First-principles data

Q: What does PBE0-D3(BJ)/SMD//B3LYP-D4 give for Si-O bond breaking by aqueous F⁻/NH₄⁺ etchant in the Si(CH₃)₃-OSiH₃ cluster model of low-k carbon-doped oxide (1 M pre-complexed etchant, +3 explicit H2O, associative route) (remark: this method missed its lab check)?
A: The relative Gibbs energy of the pre-reactive complex (25 °C, separated reactants as zero) is 29.2 kJ mol⁻¹, the G(TS1) − G(separated reactants) for Si–F formation at 25 °C is 87.3 kJ mol⁻¹, the ΔGIM relative to the sum of the isolated reactants (adduct intermediate, T = 25 °C) is 80.5 kJ mol⁻¹, the G(TS2) − G(separated reactants) for the Si–O bond-breaking step at 25 °C is 79.7 kJ mol⁻¹ and the ΔG of the product complex vs. separated reactants (25 °C) is 43.1 kJ mol⁻¹.

Task: estimate the HSE06 ΔSCF on r2SCAN+rVV10 geometries result for an N atom (bonded to 2 C, and to Si of the surface) of intact adsorbed pyridine on bare Si(100), with buckled dimers (p(2×2)) (coverage 0.85 per nm²) (remark: not checked against measurements; less sure, as electrons probably drifted into a level that the hole pulls down).
Answer: core-level N 1s binding-energy shift (relative to N bonded to 2 C in gaseous pyridine) 0.97 eV

Q: What does ωB97M-V//ωB97X-D3(BJ) give for the gas-phase dissociative electron attachment e⁻ + GeCl3(OiPr) → GeCl2(OiPr) + Cl⁻ (remark: not checked against measurements)?
A: The reaction threshold energy from thermochemistry at 0 K is 0.28 eV.

Task: estimate the HSE06 ΔSCF on r2SCAN geometries result for a N vacancy neighboring a Si antisite on the N site in beta-silicon nitride (charge 0, on the N site with 3 Si at 1.73 Å and the N site with 3 Si at 1.73 to 1.74 Å, atom: N with 3 Si at 1.76 to 1.77 Å, 2.7 Å from the defect) (remark: such values missed their lab check).
Answer: N 1s binding energy shift with respect to the corresponding site in the pristine bulk 0.25 eV and N 1s BE shift referenced to the mean over N sites in the pristine host 0.35 eV

Task: estimate the r2SCAN-D4//PBE0-D3(BJ) result for the gas-phase reaction LaEt3 + H2O → LaEt2(OH) + C2H6 (remark: not checked against measurements; the reactants first form a complex; the barrier from the reactants' complex may be much higher).
Answer: enthalpy of activation at 298 K (one step, relative to separated reactants) -68.0 kJ mol⁻¹

Task: estimate the r2SCAN ΔSCF on r2SCAN+rVV10 geometries result for an O atom (bonded to C, and to Hf of the surface) of intact adsorbed benzaldehyde on hydroxylated monoclinic HfO2(-111), with 2.3 terminal OH and 2.3 bridging OH per nm² (coverage 0.76 per nm²) (remark: its lab check passed, but had no case like this).
Answer: oxygen 1s ionisation energy referred to the adsorbate-free surface's vacuum level after calibration against a single measured line 537.97 eV, O 1s BE shift from the substrate signal 2.77 eV, ΔBE_initial(O 1s) vs. substrate peak 2.05 eV and final-state contribution to the O 1s core-level shift relative to the substrate peak 0.72 eV

Task: estimate the r2SCAN+rVV10 result for the reaction Ru(tmm)(CO)3 → Ru(tmm)(CO)2* + CO* (Ru(tmm)(CO)3 = tricarbonyl(trimethylenemethane)ruthenium) at a full inhibitor layer of N,N-dimethylaniline (bound by PhNMe2 → C8H10N* + ½ H2; 2.2 per nm²) on clean TiN (100) facet (lateral cell area: 1.78 nm²).
Answer: Bader charge on the reacting Ti atom in the transition state 1.89 e, Bader charge on the reacting Ru atom in the transition state 0.82 e and Bader charge on the reacting C atom in the transition state 1.04 e

Task: estimate the rev-vdW-DF2 result for Cl loss from adsorbed Mo(OH)Cl to give Mo(OH)* and Cl* on β-Mo₂N(001) with Mo/N termination (remark: this method puts whole depositions too far uphill).
Answer: ΔrE for separately adsorbed species 0.46 eV

Q: What does r2SCAN + T-matrix and Boltzmann transport give for a Sr-on-Ga substitution in wurtzite gallium nitride [P6₃mc, No. 186] (-1 charge state, 1 × 10²⁰ defects per cm³, excluding phonon scattering by free carriers) (remark: this method missed its lab check on dopants that give free carriers; the defect's scattering is probably a little low)?
A: The average inverse phonon lifetime due to defects at 1 THz is 0.32 ns⁻¹, the average inverse phonon lifetime due to defects at 1.5 THz is 2.1 ns⁻¹, the average inverse phonon lifetime due to defects at 2 THz is 13 ns⁻¹, the average inverse phonon lifetime due to defects at 3 THz is 240 ns⁻¹, the average inverse phonon lifetime due to defects at 4 THz is 68 ns⁻¹ and the average inverse phonon lifetime due to defects at 6 THz is 43 ns⁻¹.

Q: What does rev-vdW-DF2 on r2SCAN+rVV10 geometries give for single Pt atom on freestanding 1T-SnS₂ monolayer with one S vacancy in the top S layer (remark: the same calculation in r2SCAN+rVV10 missed its lab check)?
A: The Eb at the lowest-energy site, relative to the free atom (positive = bound) is 6.31 eV, the transition-state energy for penetration relative to the free atom is -4.08 eV, the energy of the lowest-energy site referenced to the adatom on the pristine sheet is -1.33 eV and the ETS for penetration vs. adatom on the pristine sheet is 0.89 eV.

Task: estimate the optB88-vdW//rev-vdW-DF2 result for H₂O₂* dissociation to 2 OH* on Ir(111) (remark: not checked against measurements).
Answer: ΔrE for separately adsorbed species -2.38 eV

Q: What does ωB97X-D3(BJ) give for gaseous CHFCl2⁻ (doublet, in loosely held pieces, anion of: dichlorofluoromethane)?
A: The C Hirshfeld charge is -0.03 e, the H Hirshfeld charge is 0.04 e, the F Hirshfeld charge is -0.11 e, the lowest Cl Hirshfeld atomic charge is -0.81 e, the maximum Hirshfeld partial charge among the Cl atoms is -0.09 e and the C Hirshfeld spin population is 0.69.

Q: What does DFT-r2SCAN give for H at an interstitial site neighboring H at an interstitial site in monoclinic zirconia (defect charge of 0) (remark: such values missed their lab check, which had only other elements)?
A: The initial-state Zr 3d BE shift vs. pristine bulk (one atom, 2.1 Å from defect center) is 0.05 eV, the initial-state Zr 3d BE shift vs. pristine bulk (one atom, 2.7 Å from defect center) is 0.09 eV, the initial-state Zr 3d BE shift vs. pristine bulk (one atom, 2.8 Å from defect center) is 0.07 eV, the initial-state Zr 3d BE shift vs. pristine bulk (one atom, 3.0 Å from defect center) is 0.01 eV, the initial-state Zr 3d BE shift vs. the perfect crystal (avg. of 2 atoms, 3.2 Å from defect center) is 0.01 eV and the initial-state Zr 3d BE shift vs. pristine bulk (one atom, 3.7 Å from defect center) is -0.06 eV.

Q: What does r2SCAN with HSE06 band edges + a polaron self-interaction correction give for a F-on-O substitution in ordered Hf₀.₅Zr₀.₅O₂ [Cmmm, No. 65] (at the 4g position coordinated by 1 Hf and 2 Zr atoms, mean bond length 2.10 Å) (remark: the host's gap may be too narrow; this method missed its lab check)?
A: The (0/1+) donor level above the valence band is 4.67 eV and the (0/1+) donor level below the conduction band is 0.63 eV.

Q: What does DFT-r2SCAN give for a random hcp Ru0.667Rh0.333 alloy?
A: The a is 2.706 Å, the lattice constant c is 4.280 Å, the mean Rh-Rh bond length is 2.691 Å, the mean nearest-neighbour Rh-Ru distance is 2.683 Å and the mean Ru-Ru bond length is 2.669 Å.

Q: What does PBEsol ΔSCF on r2SCAN geometries give for F on O's site next to Ga on In's site in bixbyite In2O3 [Ia-3] (charge +1, on the In site with 6 O at 2.13 to 2.23 Å, atom: O with 1 Ga at 2.00 Å and 3 In at 2.22 to 2.30 Å, 2.0 Å from the defect) (remark: such values missed their lab check)?
A: The O 1s XPS chemical shift relative to the defect-free host is 0.54 eV.

Q: What does ωB97M-V//ωB97X-D3(BJ) give for the gas-phase dissociative ionization e⁻ + ScCl3(SMe2) → ScCl3⁺ + Me2S + 2 e⁻ (remark: not checked against measurements)?
A: The reaction threshold energy from thermochemistry at 0 K is 12.26 eV.

Task: estimate the transition-state theory on CCSD(T)//PBE0-D3(BJ) with Lindemann falloff result for the gas-phase reaction AlH2(iPr-amd) → AlH2(CH3) + CH3CH(CH3)NC(CH3)NCHCH3 (iPr-amd: N,N'-diisopropylacetamidinate) (remark: the same calculation in ωB97M-V missed its lab check on main-group rates; the saddle lies below the separated products; a bond opens before this saddle, over an unknown barrier).
Answer: common logarithm of an upper bound to k in s⁻¹ at 300 °C, N₂ bath gas at 100 Pa -8.5

Q: What does r2SCAN+rVV10 give for the reaction H* → H(g) (desorption of a radical) at a surface C atom on H-covered diamond(111) (0.88 nm² slab cell) (remark: not checked against measurements)?
A: The ΔE_des is 4.40 eV.

Task: estimate the r2SCAN+rVV10 result for In(acac)3 adsorbed on amorphous InGaZnO4 with 6.9 OH per nm² (coverage 0.43 per nm², intact) (remark: partly dissociated, with a bond stretched by over 18%; one small patch, and a learned potential made the glass; the surface is metastable, as it has a lower form; a bond of the surface opens).
Answer: shortest bond length between an In atom of the adsorbate and an O atom of the surface 2.08 Å, shortest bond length between an O atom of the adsorbate and an Ga atom of the surface 1.90 Å, length of the shortest O-H···O H-bond, measured from the surface H atom to the acceptor 1.69 Å, largest change in In-O bond length on adsorption 0.595 Å, largest change in C-O bond length on adsorption 0.036 Å and largest C-C bond length change, adsorbed minus free molecule -0.020 Å

Q: What does DFT-r2SCAN give for Ge [Fd-3m] (in biaxial tension in (111), equal strains in the plane, free along its normal)?
A: The through-thickness strain at 12% equibiaxial strain is -3.6 %, the through-thickness strain at 14% equibiaxial strain is -4.3 %, the through-thickness strain at 16% equibiaxial strain is -4.8 %, the through-thickness strain at 18% equibiaxial strain is -5.4 %, the through-thickness strain at 20% equibiaxial strain is -5.9 % and the through-thickness strain at 22% equibiaxial strain is -6.7 %.

Q: What does r2SCAN+rVV10 on rescaled PBEsol geometries give for the [1-100]-oriented open step edge on the (0001) face of ruthenium [P6₃/mmc, No. 194] (unreconstructed monolayer-high steps modeled by a (11-28) vicinal slab with 5.4 Å terraces, mean value for the two steps that alternate) (remark: run without spin, though a magnetic state lies lower; such dipoles came out smaller than the few measured ones)?
A: The dipole moment per step-edge period μ_step (positive for a work function decrease) is 0.399 D.

Q: What does ωB97M-V/SMD//B3LYP-D4 give for the aqueous cleavage of the Si-Si bond of SiH2(SiH3)-SiH3 (a cluster model of silicon) by NH2O⁻ (3 further explicit waters, etchant at 1 mol/L, an alternative to the lowest path found, associative path) (remark: this method missed its lab check)?
A: The ΔG‡(25 °C, largest rise from reactants or any earlier minimum) is 69.2 kJ mol⁻¹.

Task: estimate the harmonic transition-state theory on r2SCAN+rVV10//rev-vdW-DF2 result for the reaction RhCp(CO)2* + O* → RhCp(CO)* + CO2* on Rh(211) (remark: the same calculation in rev-vdW-DF2 missed its lab check on barriers; a bond is so stretched that an adsorbate may be little more than its pieces; the saddle is only one stage's, and another may be higher; the barrier may be far too high, as the path may not begin at the reactant's lowest pose; DFT didn't follow the whole path; the slab's lower magnetic state isn't used).
Answer: log₁₀(k1/s⁻¹), forward step, per site with θ = 1 for each adsorbed reactant, T = 200 °C -3.9, log₁₀(k1/s⁻¹), forward step, per site with θ = 1 for each adsorbed reactant, T = 300 °C -1.0 and log₁₀(k1/s⁻¹), forward step, per site with θ = 1 for each adsorbed reactant, T = 400 °C 1.0